First-principles data

DFT (LDA) run on RbCsGeCl3Br (#38) finished: electron effective mass = 0.26 m0
HSE03 run on SnAl2Se (#122) finished: electron effective mass = 0.10 m0
r2SCAN+rVV10 run on InSbGeTe4 (R3m) (remark: doubtful: the gap is so narrow that the bands may be inverted) finished: electron effective mass = 0.17 m0
DFT-PBEsol run on Al2CuSe3I (#8) finished: electron effective mass = 0.17 m0
r2SCAN+D3(BJ) run on In2Ga4Te3Se3 (Cm), sheet, 2 layers finished: electron effective mass = 0.25 m0
HSE06+D3 run on Si2SSe3 (#12) finished: electron effective mass = 0.86 m0
DFT-PBEsol run on WSnCdO6 (#102) finished: electron effective mass = 0.73 m0
DFT (r2SCAN) run on InBaLiCl6 (#149) finished: electron effective mass = 0.74 m0
DFT-PBEsol run on TiPtO4 (I41md) finished: electron effective mass = 0.95 m0
hybrid DFT (HSE06) run on SnGeSTe (Pm), sheet, 2 layers finished: electron effective mass = 0.19 m0
DFT-PBEsol run on Al3Ga2In2N7 (#8) finished: electron effective mass = 0.18 m0
TASK run on Th2PAsO (#10) (remark: doubtful: the gap is so narrow that the bands may be inverted) finished: electron effective mass = 0.56 m0
MS0 run on IrTaO4 (#12) finished: electron effective mass = 0.57 m0
DFT (LDA) run on SnCu2Cl6 (#146), ultrathin sheet, 4-layer-thick film finished: electron effective mass = 0.35 m0
rVV10 run on Sn3S4Se2 (R3), sheet, 1 layer finished: electron effective mass = 0.37 m0
DFT (LDA) run on Sn5S8Se2 (C2/m), sheet, 2 layers (remark: doubtful) finished: electron effective mass = 0.34 m0
PBEsol+U run on ZnCd4SeTe4 (#119) finished: electron effective mass = 0.05 m0
MS-B86bl run on AlGa3InP5 (#8) (remark: doubtful) finished: electron effective mass = 0.39 m0
vdW-DF2 run on Ge2ZrF8 (#12), ultrathin sheet, 1L finished: electron effective mass = 1.61 m0
DFT (r2SCAN) run on Cd5STe4 (#8) finished: electron effective mass = 0.11 m0
DFT (LDA) run on W2SeTe3 (#11) (remark: doubtful) finished: electron effective mass = 0.52 m0
HISS run on BaLi4As2 (#166) finished: electron effective mass = 0.41 m0
EV93 run on TaAu3Se2S2 (#35) finished: electron effective mass = 0.25 m0
DFT (r2SCAN) run on LaYAl2O6 (Imm2) finished: electron effective mass = 0.77 m0